Simulation summary

- a-InGaO (In:Ga = 1:5), H atom (neighbours In at 1.68 Å (which has 4 O), Ga at 2.13 Å (3 O); nearest O at 2.42 and 2.48 Å) at an O vacancy holding one H (charge -1; as H on metal; the missing O was bonded to 1 In and 2 Ga; nearest metals Ga at 1.4 Å, Ga at 1.6 Å, In at 2.4 Å, Ga at 2.9 Å and Ga at 3.4 Å): r²SCAN (remark: such values missed their lab check, which had only other elements; a learned potential made the glass; metals trap two of the electrons, and in HSE06 such forms are almost never as stable as charge +1) electric quadrupole coupling constant C_Q of the ²H nucleus 0.074 MHz, electric field gradient asymmetry parameter 0.18
- amorphous mixed oxide of indium, gallium and zinc in the atomic proportions 3:2:1, H atom (of a hydroxyl; nearest O at 1.021 and 1.60 Å; its O has Ga at 2.05 Å (which has 5 O), In at 2.25 Å (3 O), In at 2.28 Å (6 O)) at interstitial H (charge -1; as a hydroxyl; nearest metals Ga at 2.3 Å, Ga at 2.5 Å, In at 2.6 Å, In at 3.1 Å and In at 3.2 Å): HSE06 on r2SCAN geometries (remark: such values missed their lab check, which had only other elements; a learned potential made the glass; metals trap two of the electrons, and in HSE06 such forms are almost never as stable as charge +1; includes a lasting rearrangement of the glass) electric quadrupole coupling constant C_Q of the ²H nucleus 0.158 MHz, electric field gradient asymmetry parameter 0.09
- a-GaZnO (Ga:Zn = 2:1), H atom (of a hydroxyl; nearest O at 0.973 and 1.97 Å; its O has Ga at 1.93 Å (which has 5 O), Ga at 2.09 Å (4 O)) at interstitial H (charge -1; as a hydroxyl; nearest metals Ga at 2.4 Å, Ga at 2.5 Å, Ga at 2.6 Å, Ga at 2.8 Å and Zn at 3.0 Å): LAK on r2SCAN geometries (remark: such values missed their lab check, which had only other elements; a learned potential made the glass; metals trap two of the electrons; includes a lasting rearrangement of the glass) electric quadrupole coupling constant C_Q of the ²H nucleus 0.267 MHz, electric field gradient asymmetry parameter 0.02
- a-InGaO (In:Ga = 2:1), H atom (of a hydroxyl; nearest O at 0.979 and 2.02 Å; its O has In at 2.18 Å (which has 6 O), Ga at 2.24 Å (6 O), In at 2.25 Å (6 O)) at interstitial H (charge +1; as a hydroxyl; nearest metals Ga at 2.6 Å, In at 2.7 Å, In at 2.8 Å, In at 2.8 Å and Ga at 3.1 Å): HSE06 on r2SCAN geometries (remark: such values missed their lab check, which had only other elements; a learned potential made the glass) electric quadrupole coupling constant C_Q of the ²H nucleus 0.254 MHz, electric field gradient asymmetry parameter 0.03
- amorphous In-Ga-Zn oxide (In:Ga:Zn = 2:1:3), H atom (neighbours In at 1.97 Å (which has 4 O), In at 2.03 Å (5 O); nearest O at 2.64 and 2.78 Å) at an O vacancy holding one H (charge +1; as H on metal; the missing O was bonded to 2 In and 1 Ga; nearest metals In at 2.1 Å, In at 2.3 Å, Ga at 2.7 Å, Zn at 3.0 Å and Ga at 3.2 Å): HSE06 on r2SCAN geometries (remark: such values missed their lab check, which had only other elements; a learned potential made the glass; includes a lasting rearrangement of the glass) electric quadrupole coupling constant C_Q of the ²H nucleus 0.040 MHz, electric field gradient asymmetry parameter 0.32
- a-InZnO (In:Zn = 1:5), H atom (neighbours Zn at 1.61 Å (which has 3 O), Zn at 1.73 Å (3 O); nearest O at 2.54 and 2.71 Å) at an O vacancy holding one H (charge +1; as H on metal; the missing O was bonded to 1 In and 3 Zn; nearest metals Zn at 2.1 Å, Zn at 2.2 Å, Zn at 2.4 Å, In at 2.4 Å and Zn at 3.1 Å): LAK on r2SCAN geometries (remark: such values missed their lab check, which had only other elements; a learned potential made the glass) electric quadrupole coupling constant C_Q of the ²H nucleus 0.063 MHz, electric field gradient asymmetry parameter 0.52
- amorphous In-Zn oxide (In:Zn = 1:3), H atom (neighbours Zn at 1.70 Å (which has 3 O), Zn at 1.84 Å (3 O); nearest O at 2.62 and 2.92 Å) at an O vacancy holding one H (charge +1; as H on metal; the missing O was bonded to 2 In and 2 Zn; nearest metals Zn at 1.9 Å, Zn at 2.2 Å, In at 2.4 Å, In at 2.4 Å and Zn at 3.1 Å): LAK on r2SCAN geometries (remark: such values missed their lab check, which had only other elements; a learned potential made the glass) electric quadrupole coupling constant C_Q of the ²H nucleus 0.042 MHz, electric field gradient asymmetry parameter 0.50
- low-density amorphous InGaZnO4 (5.53 g/cm³), H atom (of a hydroxyl; nearest O at 0.976 and 2.65 Å; its O has Ga at 2.01 Å (which has 5 O), Zn at 2.02 Å (5 O), Ga at 2.21 Å (5 O); H at 1.83 Å) at two interstitial H from a split H2 (charge 0; as one H on metal and a hydroxyl; the metals nearest to either H are Zn at 1.6 Å, Ga at 2.4 Å, Zn at 2.5 Å, Ga at 2.6 Å and Zn at 2.7 Å): r²SCAN (remark: such values missed their lab check, which had only other elements; a learned potential made the glass) electric quadrupole coupling constant C_Q of the ²H nucleus 0.267 MHz, electric field gradient asymmetry parameter 0.02
- amorphous In-Ga-Zn oxide (In:Ga:Zn = 2:3:1), H atom (of a hydroxyl; nearest O at 0.978 and 1.96 Å; its O has Ga at 2.03 Å (which has 5 O), Ga at 2.05 Å (6 O), Ga at 2.28 Å (6 O)) at interstitial H (charge +1; as a hydroxyl; nearest metals Ga at 2.4 Å, Ga at 2.5 Å, In at 2.7 Å, Ga at 2.9 Å and Ga at 3.0 Å): LAK on r2SCAN geometries (remark: such values missed their lab check, which had only other elements; a learned potential made the glass) electric quadrupole coupling constant C_Q of the ²H nucleus 0.252 MHz, electric field gradient asymmetry parameter 0.09
- amorphous mixed oxide of indium, gallium and zinc in the atomic proportions 1:1:2, H atom (neighbours Zn at 1.76 Å (which has 3 O), In at 2.02 Å (5 O), In at 2.37 Å (5 O); nearest O at 2.66 and 2.77 Å) at an O vacancy holding two H (charge +2; as one H on metal and a hydroxyl; the missing O was bonded to 2 In and 2 Zn; nearest metals Zn at 1.9 Å, In at 2.2 Å, In at 2.5 Å, Zn at 2.6 Å and Ga at 3.3 Å): LAK on r2SCAN geometries (remark: such values missed their lab check, which had only other elements; a learned potential made the glass) electric quadrupole coupling constant C_Q of the ²H nucleus 0.040 MHz, electric field gradient asymmetry parameter 0.17
- amorphous In-Zn oxide (In:Zn = 2:1), H atom (neighbours In at 1.82 Å (which has 5 O), In at 1.87 Å (5 O); nearest O at 2.56 and 2.72 Å) at interstitial H (charge -1; as H on metal; nearest metals In at 1.8 Å, In at 1.9 Å, Zn at 2.6 Å, In at 3.2 Å and Zn at 3.5 Å): r²SCAN (remark: such values missed their lab check, which had only other elements; a learned potential made the glass; usually not the lowest form at this charge) electric quadrupole coupling constant C_Q of the ²H nucleus 0.078 MHz, electric field gradient asymmetry parameter 0.10
- a-GaZnO (Ga:Zn = 1:2), H atom (neighbours Ga at 1.56 Å (which has 3 O); nearest O at 2.58 and 2.69 Å) at interstitial H (charge -1; as H on metal; nearest metals Ga at 1.6 Å, Ga at 2.4 Å, Zn at 3.0 Å, Zn at 3.2 Å and Zn at 3.3 Å): LAK on r2SCAN geometries (remark: such values missed their lab check, which had only other elements; a learned potential made the glass; usually not the lowest form at this charge; includes a lasting rearrangement of the glass) electric quadrupole coupling constant C_Q of the ²H nucleus 0.080 MHz, electric field gradient asymmetry parameter 0.07
- amorphous In-Zn oxide (In:Zn = 5:1), H atom (neighbours In at 1.89 Å (which has 5 O), In at 1.98 Å (5 O), In at 2.00 Å (5 O); nearest O at 2.39 and 2.39 Å) at an O vacancy with one H 4.1 Å away (charge +1; as H on metal; the missing O was bonded to 4 In; the metals nearest to the vacant site are In at 2.2 Å, In at 2.3 Å, In at 2.5 Å, In at 2.7 Å and Zn at 2.9 Å): LAK on r2SCAN geometries (remark: such values missed their lab check, which had only other elements; a learned potential made the glass) electric quadrupole coupling constant C_Q of the ²H nucleus -0.045 MHz, electric field gradient asymmetry parameter 0.41
- amorphous mixed oxide of indium, gallium and zinc in the atomic proportions 2:1:1, H atom (neighbours In at 1.73 Å (which has 4 O); nearest O at 2.47 and 2.52 Å) at an O vacancy with one H 2.9 Å away (charge -1; as H on metal; the missing O was bonded to 2 In, 1 Ga and 1 Zn; the metals nearest to the vacant site are Ga at 1.6 Å, In at 1.9 Å, Zn at 2.3 Å, In at 2.3 Å and Zn at 3.0 Å): r²SCAN (remark: such values missed their lab check, which had only other elements; a learned potential made the glass; it may ionize in a larger cell; metals trap two of the electrons, and in HSE06 such forms are almost never as stable as charge +1) electric quadrupole coupling constant C_Q of the ²H nucleus 0.060 MHz, electric field gradient asymmetry parameter 0.09
- amorphous In-Ga-Zn oxide (In:Ga:Zn = 1:2:1), H atom (of a hydroxyl; nearest O at 0.989 and 1.75 Å; its O has Ga at 1.84 Å (which has 4 O), Zn at 2.11 Å (5 O)) at an O vacancy holding two H (charge +2; as one H on metal and a hydroxyl; the missing O was bonded to 2 Ga and 1 Zn; nearest metals Ga at 1.7 Å, Zn at 2.1 Å, Ga at 2.9 Å, Ga at 3.1 Å and Zn at 3.3 Å): LAK on r2SCAN geometries (remark: such values missed their lab check, which had only other elements; a learned potential made the glass; includes a lasting rearrangement of the glass) electric quadrupole coupling constant C_Q of the ²H nucleus 0.218 MHz, electric field gradient asymmetry parameter 0.13
- amorphous In-Zn oxide (In:Zn = 1:1), H atom (neighbours In at 1.80 Å (which has 5 O); nearest O at 2.74 and 2.76 Å) at interstitial H (charge -1; as H on metal; nearest metals In at 1.8 Å, In at 2.7 Å, Zn at 2.9 Å, In at 2.9 Å and Zn at 3.5 Å): r²SCAN (remark: such values missed their lab check, which had only other elements; a learned potential made the glass; the structure isn't a minimum in HSE06; usually not the lowest form at this charge) electric quadrupole coupling constant C_Q of the ²H nucleus 0.049 MHz, electric field gradient asymmetry parameter 0.02
- a-GaZnO (Ga:Zn = 1:1), H atom (of a hydroxyl; nearest O at 0.974 and 1.95 Å; its O has Zn at 2.06 Å (which has 5 O), Zn at 2.08 Å (4 O), Ga at 2.09 Å (5 O)) at interstitial H (charge -1; as a hydroxyl; nearest metals Zn at 2.5 Å, Ga at 2.6 Å, Ga at 2.6 Å, Zn at 2.7 Å and Zn at 2.9 Å): HSE06 on r2SCAN geometries (remark: such values missed their lab check, which had only other elements; a learned potential made the glass; metals trap two of the electrons) electric quadrupole coupling constant C_Q of the ²H nucleus 0.268 MHz, electric field gradient asymmetry parameter 0.06